1. V5Mo4Rh (P4/mmm), (101)-oriented surface, 11.9 Å slab: HSE12s work function 3.55 eV
2. NaMnCl3 (R-3), neutral Mn vacancy, 30-atom cell: r2SCAN net magnetic moment of the simulation cell (spin only) 23 μ_B, maximum local spin moment 4.582 μ_B